Task: estimate the DFT-r2SCAN result for Li2AgB2 (P-6m2).
Answer: average volume per atom 11.7 Å^3/atom